Calculated properties

crystal; symmetry; case; theory; work function [eV]
Al4CuNi5 (110) surface; No. 123; 8.1 Å thick layer; LDA; 4.89